PtPd3In4 in R-3m, neutral hydrogen interstitial, 32-atom host supercell, chemical potentials taken from the elemental phases
functional: DFT-LDA
remark: doubtful: it includes the strain energy of another functional's geometry
formation energy: 0.22 eV

Nb4AlGeC2 in P-6m2
functional: HISS
elastic constant C33: 321.5 GPa
elastic constant C44: 179.1 GPa
Poisson's ratio (Hill average): 0.256

Ti3Nb3Ge4 in C2, substitutional silicon impurity at the germanium site (site 1 of 3), 1/12 substitution
functional: r²SCAN
substitution energy: -0.28 eV

PbCd3Se2Te2 (0 1 0) surface in Amm2, 10.1 Å thin film
functional: HSEsol
electron affinity: 3.49 eV

orthorhombic SrCuO2 (1 0 0) surface, 8.9 Å thin film
functional: r²SCAN
surface energy: 1.11 J/m²

ordered Mg0.25Zn0.75CN2 in R-3m
functional: mBJ
hole mass (harmonic mean over directions): 0.808 m_e

CsYMnBr6 in P312, substitutional potassium impurity at the cesium site, 1/6 substitution
functional: HSE
calculated widest gap near the Fermi level: 4.776 eV
calculated gap between filled and empty levels: 4.776 eV
net spin moment of the cell: 30 μB
largest spin moment on one atom: 4.662 μB

SrMgPdSi2 (1 0 0) surface in I-4m2, 4.2 Å thin film
functional: HSE
remark: doubtful: it includes the strain energy of another functional's geometry
surface energy: 0.93 J/m²

Pd3NiZn2 (0 1 0) surface in Cmmm, 6.3 Å thin film
functional: HSE
density of states within about 0.2 eV of the Fermi level: 0.240 states/eV per atom
spin polarisation near the Fermi level: 2.38 %
largest spin moment on one atom: 1.051 μB

HfCo2NiSi5 in P3m1, neutral nitrogen interstitial, 36-atom supercell
functional: r²SCAN
largest shift of a host atom: 0.442 Å

InTeS2 in R-3m, (10-10) surface, 10.9 Å film
functional: BLYP
work function: 4.84 eV

Rh3Ga2Al2 in R-3m, substitutional tin impurity at the aluminum site, 1/8 substitution
functional: r²SCAN
density of states within about 0.4 eV of the Fermi level: 0.385 states/eV per atom